Computed values

Q: What does DFT-r2SCAN give for cubic HfAuGa [F-43m, no. 216] (+2% biaxial strain parallel to (001))?
A: The theoretical direct band gap is 1.019 eV.